DFT results

Ga2Al5P4Sb3 (space group R3m) by PET-OMat-S (machine-learned potential) → formation energy per atom -0.31 eV/atom
MoCu3Al2 (space group P4/mmm) by WC (remark: doubtful: it includes the strain energy of another functional's geometry) → formation energy per atom -0.07 eV/atom
Ge4Si (space group I4/mmm) by BLYP → formation energy per atom 0.50 eV/atom
Ti3MoCu2 (space group P4/mmm) by DFT-PBEsol → formation energy per atom -0.10 eV/atom